| Formula | Symmetry | System | Theory | Remark | Result |
|---|---|---|---|---|---|
| Nb(110) with adsorbed WF6 and no other surface species or termination layer | - | undissociated, 0.81 molecules/nm² | r2SCAN+rVV10 | partly dissociated, with a bond stretched by over 18%; at best metastable, as a reacted form is lower in r2SCAN+rVV10 | d_min(W_ads-Nb_surf) 2.78 Å; d_min(F_ads-Nb_surf) 2.12 Å; largest-magnitude change in W-F bond length on adsorption (signed) 0.429 Å |
| SiH(SiH3)2-H + H2O2 reaction (aqueous Si-H oxidation, cluster model of Si) | - | microsolvated by 2 additional H2O, c(etchant) = 1 mol/L, oxidation in multiple steps | ωB97M-V/SMD//B3LYP-D4 | this method missed its lab check | electronic energy of the pre-reaction complex with respect to the separated reactants -18.3 kJ/mol; relative electronic energy of TS1 (Si–O bond forming, separated reactants = 0) 75.7 kJ/mol; ΔEel(separated reactants → intermediate adduct) 67.9 kJ/mol; electronic energy of the second transition state relative to the separated reactants, H-O forms, Si-H breaks and O-O breaks 104.3 kJ/mol; relative electronic energy of the product complex (separated reactants set to zero) -441.9 kJ/mol |
| monoclinic ZrO2 | P21/c | Y on Zr's site next to interstitial H, charge -1, spin 1/2, about C1 symmetry, nucleus: Zr with 7 O at 2.08 to 2.26 Å, 3.24 Å from the atom with the most spin | DD-PBE0 on HSE06 geometries | hardly checked against measurements for such a metal; this charge is never the stable one; the orbital term is left out, and may be large; the isotropic part lacks core polarization | anisotropic component (A∥ − A_iso)/2 of the ⁹¹Zr hyperfine tensor -6.28 MHz |
| Ga-Zn-O in the amorphous phase (Ga:Zn at. ratio 5:1) | - | O atom (neighbours Ga at 1.88 Å (which has 5 O), Ga at 1.91 Å (3 O), Ga at 1.99 Å (6 O); 3.51 Å from the defect) at an O vacancy holding one H (charge 0; as H on metal; the missing O was bonded to 3 Ga; nearest metals Ga at 2.0 Å, Ga at 2.0 Å, Ga at 2.1 Å, Ga at 3.2 Å and Ga at 3.4 Å) | DFT-r2SCAN | a learned potential made the glass; it may ionize in a larger cell; this form is never the stable one in HSE06 | l = 0 component of the spin population in the atom's PAW augmentation sphere 0.011 electrons; α minus β p-electron population in the atom's PAW sphere 0.040 electrons |